gas-phase dissociative ionization e⁻ + SiCl3(OPh) → SiCl3⁺ + OPh + 2 e⁻
functional: PBE0-D3(BJ)//ωB97X-D3(BJ)
remark: not checked against measurements
0 K thermochemical threshold energy: 11.90 eV

substitutional nitrogen impurity (N_O) in an amorphous oxide of Ga and Zn in the atomic ratio 1:2, at an O site originally bonded to Zn at 1.96 Å, Zn at 1.97 Å, Zn at 1.99 Å, Zn at 2.00 Å
functional: DFT-HSE06
remark: a learned potential made the glass; not checked against measurements, and a related check on crystals missed; a single hole may be bound too weakly; one site in one model
effective electron–electron correlation energy U: 1.00 eV

the gas-phase dissociative ionization e⁻ + RuBr4 → RuBr3⁺ + Br + 2 e⁻
functional: CCSD(T)//ωB97X-D3(BJ)
remark: not checked against measurements; a ground state's spin is unsure
0 K thermochemical threshold energy: 11.13 eV

nitrogen substituting for oxygen in amorphous indium gallium zinc oxide (In:Ga:Zn = 2:3:1), at an O site originally bonded to Ga at 1.94 Å, Ga at 2.06 Å, In at 2.23 Å, In at 2.37 Å, Fermi level at the conduction band minimum, against ½N2 and ½O2
functional: HISS
remark: a learned potential made the glass; not checked against measurements, and a related check on crystals missed; one site in one model
E^f (q = +1): 5.49 eV
E^f (q = -1): 3.30 eV

the gas-phase oxidative addition Cu(acac) + H2 → CuH2(acac), acac: acetylacetonate
functional: PW6B95-D3(BJ) on a saddle from the learned potential OrbMol-v2
remark: not checked against measurements; DFT didn't confirm this saddle
transition-state electronic energy relative to the separated reactants (triplet path, step 1 of 2): 242.5 kJ/mol
transition-state electronic energy relative to the separated reactants (triplet path, step 2 of 2): 304.3 kJ/mol

amorphous mixed oxide of indium, gallium and zinc in the atomic proportions 1:1:2, Zn atom (neighbours O at 1.89, 1.91 and 1.98 Å; H at 1.67 Å; nearest metal Zn at 3.06 Å; 1.67 Å from the defect) at interstitial H (charge -1; as H on metal; nearest metals Zn at 1.7 Å, In at 1.9 Å, Zn at 2.7 Å, Ga at 2.9 Å and Zn at 3.4 Å)
functional: DFT-r2SCAN
remark: not checked against measurements; a learned potential made the glass; usually not the lowest form at this charge; includes a lasting rearrangement of the glass; without the cell's charged background, about 0.2 eV higher per unit of positive charge; with the core hole its sign may differ
Zn 1s binding energy shift in the initial-state approximation, relative to the Zn mean in the pristine film: 0.33 eV
initial-state contribution to the Zn 1s binding energy shift, referenced to the same atom with no defect present: 0.25 eV

amorphous mixed oxide of indium, gallium and zinc in the atomic proportions 3:1:2, O atom (bonded to 2 In and 1 Zn; 3.02 Å from the defect) at an O vacancy holding one H (charge +1; as H on metal; the missing O was bonded to 1 In, 1 Ga and 2 Zn; nearest metals Zn at 2.0 Å, Zn at 2.0 Å, In at 2.5 Å, Ga at 2.9 Å and Ga at 3.2 Å)
functional: DFT-r2SCAN
remark: such values missed their lab check; a learned potential made the glass
¹⁷O quadrupole coupling constant (C_Q): 4.30 MHz
quadrupolar asymmetry: 0.10

methylated amorphous SiO2 with 2.8 Si-CH3/nm² and 1.4 OH/nm² (model of SiOCH), reaction OH* + MeSO3H → O3SMe* + H2O (MeSO3H = methanesulfonic acid), 1.45 nm² cell
functional: r²SCAN+rVV10
remark: one patch of a glass that a learned potential made; the saddle covers only part of the step; the slab may have a lower form
atoms-in-molecules (AIM) charge of the reacting Si atom at the transition state: 3.35 e
atoms-in-molecules (AIM) charge of the reacting H atom at the transition state: 0.64 e

tetragonal (P42/nmc) ZrO2 with Gd on 3.12% of the cation sites and Ta on 3.12% of the cation sites, stress-free, one quasi-random Zr30GdTaO64 cell
functional: r²SCAN+rVV10
remark: not checked against measurements
isotropic aggregate bulk modulus, (K_V + K_R)/2: 192 GPa
VRH shear modulus: 60 GPa

gaseous 2-C4F8, name: (E)-octafluoro-2-butene
functional: ωB97M-V//ωB97X-D3(BJ)
remark: not checked against measurements; the ion is twisted about the double bond
first VDE of the corresponding monoanion: 2.54 eV

H-passivated Si(110) with a single H bonded to every outermost Si atom, reaction Si-H* + Si2H6 → Si-SiH3* + SiH4, 1.25 nm² cell
functional: r²SCAN+rVV10
length of the new Si-Si bond in the product: 2.35 Å

trisilylamine adsorbed on Mo(110), with half a layer of O in threefold hollows (2×1), coverage 0.89 per nm², intact
functional: r²SCAN+rVV10
remark: at best metastable, as a reacted form is lower in r2SCAN+rVV10
slab deformation energy: 0.14 eV
adsorbate preparation energy: 0.22 eV
interaction energy of the deformed adsorbate and surface: -1.40 eV
nonlocal dispersion component of E_ads: -0.59 eV

a-In-Ga-O (cation ratio In:Ga = 1:1), O atom (neighbours Ga at 1.86 Å (which has 4 O), In at 2.12 Å (5 O), In at 2.24 Å (6 O), In at 2.59 Å (6 O)), defect-free, quenched sample 2, 1 eV broadening, energy scale calibrated to ZnO's measured peak
functional: LAK with a full core hole on r²SCAN geometries
remark: not checked against measurements; a learned potential made the glass
peak absorption cross section at the oxygen K edge (1st peak out of 3): 1.04 Mb
O K-edge XAS intensity at the top of peak 2 of 3 (as a cross section): 0.77 Mb
O K-edge absorption cross section at the 3rd of 3 peaks: 0.78 Mb

amorphous SiN:H network in which H makes up 20% of the atoms (Si44N62H26 cell), one H2 molecule, at one cell's bottleneck, in a ring of 8 Si and 8 N atoms, centred 1.86 Å from the nearest atom of the undisturbed glass, closest contact H to N 1.91 Å
functional: r²SCAN+rVV10
remark: the glass is a bond-switching model
jump distance: 6.2 Å
Δr_max of the glass atoms (initial to final state of the jump): 0.2 Å
hopping barrier for that one jump from its shallower minimum, using coarser settings: 0.56 eV
barrier height of that single hop above the lower of its two minima, at coarser numerical settings: 0.88 eV

a-InGaZnO4 (low density, 4.75 g/cc), O atom (bonded to 3 In and 1 Ga; 3.10 Å from the defect) at an O vacancy holding one H (charge +1; as H on metal; the missing O was bonded to 1 In, 1 Ga and 1 Zn; nearest metals In at 2.0 Å, Zn at 2.0 Å, Ga at 3.4 Å, In at 3.6 Å and Zn at 4.1 Å)
functional: LAK on r²SCAN geometries
remark: such values missed their lab check; a learned potential made the glass
¹⁷O quadrupole coupling constant (C_Q): -3.59 MHz

polar orthorhombic (Pca21) ZrO2 with Al on 6.25% of the cation sites and compensating vacancies on 1.56% of the O sites, clamped to the polar phase's (001) plane at +3% biaxial strain, in its own lowest orientation, one quasi-random Zr30Al2O63 cell
functional: DFT-r2SCAN
remark: not checked against measurements
total energy referenced to the monoclinic film: 76.5 meV per formula unit

single Ni adatom on a monolayer of Ni adopting the in-plane lattice of Cu(100)
functional: transition-state theory on PBEsol
remark: not checked against measurements; the added element's arrangement is assumed
adatom hop rate per path along the easy diffusion direction at 25 °C: 3.8e-05 s⁻¹
adatom hop rate per path along the easy diffusion direction at 100 °C: 0.10 s⁻¹
adatom hop rate per path along the easy diffusion direction at 250 °C: 830 s⁻¹
adatom hop rate per path along the easy diffusion direction at 400 °C: 120000 s⁻¹

a-In-Zn-O (cation ratio In:Zn = 2:1), Zn atom (bonded to 4 O at 1.97 to 2.07 Å), defect-free, quenched sample 2
functional: HSE06 on r²SCAN geometries
remark: such values missed their lab check; a learned potential made the glass
C_Q(⁶⁷Zn): -18.2 MHz

Ru(chd)(CO)3 adsorbed on Ru(0001) precovered with 7.5 NH per nm², 1.59 nm² cell, chd: 1,3-cyclohexadiene
functional: rev-vdW-DF2
net charge of the adsorbed species by Bader analysis: -1.44 e
ΔΦ_ads: 0.14 eV
largest harmonic frequency of the adsorbed species: 3103 cm⁻¹

the reaction CH3CHC(O)CHCHCHCH* + O* → CH3CHC(O)CHCHCHC* + OH* on Rh(111)
functional: rev-vdW-DF2
TS C···H distance (bond cleavage): 1.43 Å
H···O distance in the TS geometry (bond making): 1.25 Å
modulus of the imaginary harmonic frequency of the transition structure on a rigid slab: 1679 cm⁻¹
net charge on the adsorbate at the saddle point (Bader partitioning): -1.26 e
ZPE correction to E_a,fwd: -0.15 eV

HfZrO4 (Pc), Cu on Hf's site, polar orthorhombic phase, Hf and Zr in alternate (001) planes, charge -1, spin 1, about C1 symmetry
functional: r²SCAN on HSE06 geometries
total net spin on copper atoms: 0.96 electrons
total net spin on hafnium atoms: 0.00 electrons
total net spin on oxygen atoms: 1.04 electrons
total net spin on zirconium atoms: 0.00 electrons

amorphous Si3N4 with 4.3×10¹⁴ cm⁻² NH2 and 4.3×10¹⁴ cm⁻² NH, methanesulfonic acid adsorbed, 1.16 nm² cell
functional: transition-state theory on r²SCAN+rVV10
remark: not checked against measurements; one patch of a glass that a learned potential made; the slab has a lower form
Arrhenius activation energy of molecular desorption at 250 °C: 1.05 eV
log10 of the prefactor of molecular desorption in s⁻¹ at 250 °C: 17.5
common logarithm of k_des in s⁻¹ for the molecularly adsorbed species leaving intact at 150 °C: 4.9
common logarithm of k_des in s⁻¹ for the molecularly adsorbed species leaving intact at 250 °C: 7.3
common logarithm of k_des in s⁻¹ for the molecularly adsorbed species leaving intact at 350 °C: 9.0
common logarithm of k_des in s⁻¹ for the molecularly adsorbed species leaving intact at 450 °C: 10.1

wurtzite GaN co-doped with Sr (25% of cation sites) and Ge (25% of cation sites), stress-free, one quasi-random Ga24Sr12Ge12N48 cell
functional: r²SCAN+rVV10
remark: not checked against measurements
unit-cell edge length a: 3.386 Å
c-axis lattice parameter: 5.351 Å

the gas-phase dissociative ionization e⁻ + AlBr3(NCMe) → AlBr3⁺ + MeCN + 2 e⁻, NCMe: acetonitrile
functional: r²SCAN-D4//ωB97X-D3(BJ)
remark: not checked against measurements
0 K thermochemical threshold energy: 11.46 eV